Calculated properties

Calculations on Pd2In [Pnma, #62] with DFT-PBEsol (remark: not checked against measurements) yield a ballistic-limit conductance per cross-sectional area, current crossing the (111) plane of 0.590 ×10¹⁵ S/m² and a direction-averaged specific Sharvin conductance of 0.584 ×10¹⁵ S/m².

Calculations on ReCoB [Pnma, #62] with LAK (remark: not checked against measurements; the lattice has imaginary phonons at 295 K in one or more functionals) yield a ballistic-limit conductance per cross-sectional area, current crossing the (001) plane of 0.500 ×10¹⁵ S/m², a ballistic-limit conductance per cross-sectional area, current crossing the (100) plane of 0.375 ×10¹⁵ S/m², a ballistic-limit conductance per cross-sectional area, current crossing the (010) plane of 0.740 ×10¹⁵ S/m², a ballistic-limit conductance per cross-sectional area, current crossing the (110) plane of 0.667 ×10¹⁵ S/m², a ballistic-limit conductance per cross-sectional area, current crossing the (101) plane of 0.434 ×10¹⁵ S/m² and a ballistic-limit conductance per cross-sectional area, current crossing the (011) plane of 0.692 ×10¹⁵ S/m².

Calculations on Lu2Ni2Al [Immm, #71] with DFT-PBEsol (remark: not checked against measurements) yield a ballistic-limit conductance per cross-sectional area, current crossing the (111) plane of 0.617 ×10¹⁵ S/m² and a direction-averaged specific Sharvin conductance of 0.569 ×10¹⁵ S/m².

With LAK, we obtain for CaCu9Cd2 [P4/mbm, #127] (after r2SCAN structural relaxation) a ballistic-limit conductance per cross-sectional area, current crossing the (001) plane of 0.592 ×10¹⁵ S/m², a ballistic-limit conductance per cross-sectional area, current crossing the (100) plane of 0.685 ×10¹⁵ S/m², a ballistic-limit conductance per cross-sectional area, current crossing the (110) plane of 0.671 ×10¹⁵ S/m², a ballistic-limit conductance per cross-sectional area, current crossing the (101) plane of 0.625 ×10¹⁵ S/m² and a ballistic-limit conductance per cross-sectional area, current crossing the (111) plane of 0.651 ×10¹⁵ S/m².